DFT results

compound	space group	system	functional	remark	result
Cr4InGaC2	P-6m2	-	r2SCAN meta-GGA	-	E_f -0.05 eV per atom
Ni2ZrS4	P21/m, #11	-	r2SCAN+rVV10	-	E_f -1.02 eV per atom
CaCuSeF	P4/nmm, #129	-	r2SCAN meta-GGA	-	E_f -2.22 eV per atom
Tc4Os3Al	P4/mmm	-	r2SCAN meta-GGA	-	magnetic moment 0.00 μ_B/atom
Cr2SnTe5	C2/m, #12	-	r2SCAN+rVV10	-	average volume per atom 27.5 Å3/atom
GdZrO4	Pbam, #55	-	r2SCAN meta-GGA	-	magnetic moment 0.00 μ_B/atom
SrNbVO6	C2/c, #15	-	r2SCAN meta-GGA	-	magnetic moment 0.00 μ_B/atom
V4CrRh	P63/mmc, #194	-	r2SCAN meta-GGA	the magnetic order is undecided	magnetic moment 0.08 μ_B/atom
LaGa3O6	P42/nmc	no spin	r2SCAN+U	-	calculated smallest direct band-gap energy Eg,dir 3.02 eV
Sr2MgIrO6	Fm-3m, #225	-	r2SCAN meta-GGA	-	average volume per atom 12.2 Å3/atom
NiSi2	Fm-3m	(331) surface, no spin	r2SCAN meta-GGA	-	surface energy σ 1.24 J/m²
Pd5Te	C2/m	-	r2SCAN meta-GGA	-	E_f -0.21 eV per atom
BaScCo3	C2/m, #12	-	r2SCAN meta-GGA	-	E_f -0.11 eV per atom
YCo3Ag3	P4/nmm, #129	-	r2SCAN meta-GGA	-	maximum on-site magnetic moment 1.96 Bohr magnetons; μ0M 0.55 T; abs((N_↑ − N_↓)/(N_↑ + N_↓)) at EF 38 %; lowest energy among non-FM spin configurations, referenced to FM 67 meV per magnetic atom
GaTi2SiN5	C2/c, #15	-	r2SCAN meta-GGA	-	E_f -1.27 eV per atom
Ca5GeP2	Cmce, #64	-	r2SCAN meta-GGA	-	average volume per atom 27.4 Å3/atom
ThMnFeAl2	I-4m2	-	r2SCAN meta-GGA	-	D_calc 6.87 g cm⁻³; energy above the lowest-energy combination of other phases 146 meV/atom; E_coh 4.39 eV per atom; N(EF) 0.51 per eV per atom
MnFeF5	C2/c, #15	-	r2SCAN+U	-	maximum on-site magnetic moment 4.14 Bohr magnetons; lowest energy among non-FM spin configurations, referenced to FM -86 meV per magnetic atom
Nb3Ni	Pm-3n, #223	(221) slab, non-spin-polarized	r2SCAN meta-GGA	-	WF 3.81 eV
CrPoAt	P21/m, #11	-	r2SCAN+rVV10	-	calculated electronic band gap 0.72 eV
NiTh4N4	P4/nmm, #129	(112) slab, non-spin-polarized	r2SCAN meta-GGA	-	surface energy σ 1.48 J/m²
BAsO3Se	P21, #4	-	r2SCAN+rVV10	-	E_f -1.52 eV per atom
PrZn3WN5	P21	-	r2SCAN meta-GGA	-	average volume per atom 13.6 Å3/atom
RhIr2S5	P-1, #2	-	r2SCAN+rVV10	the magnetic order is undecided	maximum on-site magnetic moment 0.14 Bohr magnetons; μ0M 0.00 T; abs((N_↑ − N_↓)/(N_↑ + N_↓)) at EF 0.00 %; lowest energy among non-FM spin configurations, referenced to FM 2.1 meV per magnetic atom
Mo3N	P6322	-	r2SCAN meta-GGA	-	average volume per atom 13.1 Å3/atom
Ti6IrCu	Pm-3	-	r2SCAN meta-GGA	-	average volume per atom 15.6 Å3/atom
La3GaP4	Cmc21, #36	-	r2SCAN+rVV10	-	magnetic moment 0.00 μ_B/atom
Hf6AlP2	Fddd, #70	-	r2SCAN+rVV10	-	magnetic moment 0.00 μ_B/atom
CoSn3	I41/acd	-	r2SCAN meta-GGA	-	maximum on-site magnetic moment 0.99 Bohr magnetons; μ0M 0.00 T; abs((N_↑ − N_↓)/(N_↑ + N_↓)) at EF 0.00 %; lowest energy among non-FM spin configurations, referenced to FM -30 meV per magnetic atom
NiAu3	P4/nmm, #129	-	r2SCAN meta-GGA	-	E_f 0.04 eV per atom
HfInBiSe	Cm	-	r2SCAN+rVV10	-	average volume per atom 25.1 Å3/atom
Ga2Ge7	P31m, #157	-	r2SCAN meta-GGA	-	average volume per atom 23.0 Å3/atom